First-principles data

amorphous form of InGaZnO$_{4}$, O atom (bonded to 2 In and 1 Zn; 3.03 Å from the defect) at interstitial H (charge -1; as H on metal; nearest metals Zn at 1.7 Å, Zn at 1.7 Å, In at 2.6 Å, Ga at 3.3 Å and Zn at 3.3 Å) by LAK on r2SCAN geometries (remark: such values missed their lab check; a learned potential made the glass; usually not the lowest form at this charge) → quadrupole coupling C_Q of ¹⁷O 4.87 MHz
amorphous In-Ga-Zn oxide (In:Ga:Zn = 1:3:6), O atom (bonded to 1 In, 2 Ga and 1 Zn; 3.65 Å from the defect) at an O vacancy (charge +2; the missing O was bonded to 1 Ga and 3 Zn; nearest metals Zn at 2.1 Å, Zn at 2.4 Å, Ga at 2.5 Å, Ga at 2.9 Å and Zn at 3.2 Å) by LAK on r2SCAN geometries (remark: such values missed their lab check; a learned potential made the glass; the structure isn't a minimum in HSE06; includes a lasting rearrangement of the glass) → quadrupole coupling C_Q of ¹⁷O -3.37 MHz
amorphous indium-gallium oxide (3:1 In:Ga), O atom (bonded to 4 In at 2.10 to 2.47 Å), quenched structure 1, no defects by LAK on r2SCAN geometries (remark: such values missed their lab check; a learned potential made the glass) → quadrupole coupling C_Q of ¹⁷O 0.86 MHz
amorphous 2:1:2 indium-gallium-zinc oxide, O atom (bonded to 3 In and 1 Zn; 3.20 Å from the defect) at interstitial H (charge -1; as H on metal; nearest metals Ga at 1.7 Å, In at 1.9 Å, In at 3.0 Å, Ga at 3.0 Å and In at 3.2 Å) by LAK on r2SCAN geometries (remark: such values missed their lab check; a learned potential made the glass; usually not the lowest form at this charge) → quadrupole coupling C_Q of ¹⁷O 1.73 MHz
amorphous In-Ga oxide (In:Ga = 1:1), O atom (neighbours In at 2.10 Å (which has 5 O), In at 2.22 Å (6 O), In at 2.30 Å (5 O), In at 2.35 Å (6 O); 2.99 Å from the defect) at an O vacancy holding one H (charge +1; as H on metal; the missing O was bonded to 2 In and 1 Ga; nearest metals In at 1.8 Å, In at 2.0 Å, Ga at 2.8 Å, In at 3.6 Å and Ga at 3.7 Å) by r2SCAN (remark: such values missed their lab check; a learned potential made the glass; includes a lasting rearrangement of the glass) → quadrupole coupling C_Q of ¹⁷O 1.75 MHz, field-gradient asymmetry η 0.70
amorphous 2:2:1 indium-gallium-zinc oxide, O atom (bonded to 3 In and 1 Zn; 3.46 Å from the defect) at interstitial H (charge -1; as H on metal; nearest metals In at 1.8 Å, Ga at 1.9 Å, Zn at 3.3 Å, In at 3.4 Å and In at 3.4 Å) by r2SCAN (remark: such values missed their lab check; a learned potential made the glass; usually not the lowest form at this charge; includes a lasting rearrangement of the glass) → quadrupole coupling C_Q of ¹⁷O 2.46 MHz, field-gradient asymmetry η 0.17
amorphous indium-zinc oxide (1:3 In:Zn), O atom (bonded to 4 Zn at 1.98 to 2.09 Å), quenched structure 1, no defects by LAK on r2SCAN geometries (remark: such values missed their lab check; a learned potential made the glass; the sign means little, as η is near 1) → quadrupole coupling C_Q of ¹⁷O -1.56 MHz
amorphous In2O3, O atom (neighbours In at 2.12 Å (which has 5 O), In at 2.15 Å (5 O), In at 2.24 Å (4 O), In at 2.43 Å (5 O); 2.59 Å from the defect) at interstitial H (charge -1; as H on metal; nearest metals In at 1.9 Å, In at 1.9 Å, In at 2.6 Å, In at 2.6 Å and In at 3.8 Å) by LAK on r2SCAN geometries (remark: such values missed their lab check; a learned potential made the glass; usually not the lowest form at this charge) → quadrupole coupling C_Q of ¹⁷O 1.86 MHz, field-gradient asymmetry η 0.86
amorphous 1:1:2 indium-gallium-zinc oxide, O atom (bonded to 2 In and 2 Zn at 1.99 to 2.09 Å), quenched structure 2, no defects by HSE06 on r2SCAN geometries (remark: such values missed their lab check; a learned potential made the glass; the sign means little, as η is near 1) → quadrupole coupling C_Q of ¹⁷O -2.26 MHz
amorphous 3:2:1 indium-gallium-zinc oxide, O atom (bonded to 2 In and 1 Zn at 1.94 to 2.10 Å), quenched structure 2, no defects by r2SCAN with semicore states (remark: such values missed their lab check; a learned potential made the glass) → quadrupole coupling C_Q of ¹⁷O 5.31 MHz
amorphous 1:2:1 indium-gallium-zinc oxide, O atom (bonded to 3 Ga; 2.68 Å from the defect) at an O vacancy (charge 0; the missing O was bonded to 2 Ga and 1 Zn; nearest metals Zn at 1.6 Å, Ga at 1.6 Å, Ga at 1.6 Å, Ga at 3.1 Å and Ga at 3.3 Å) by HSE06 on r2SCAN geometries (remark: such values missed their lab check; a learned potential made the glass) → quadrupole coupling C_Q of ¹⁷O 6.72 MHz
amorphous 5:1:3 indium-gallium-zinc oxide, O atom (bonded to 3 In and 1 Zn; 3.12 Å from the defect) at an O vacancy holding two H (charge +2; as one H on metal and a hydroxyl; the missing O was bonded to 3 In and 1 Zn; nearest metals In at 2.0 Å, In at 2.5 Å, In at 2.6 Å, Zn at 2.6 Å and In at 3.6 Å) by HSE06 on r2SCAN geometries (remark: such values missed their lab check; a learned potential made the glass) → quadrupole coupling C_Q of ¹⁷O -1.38 MHz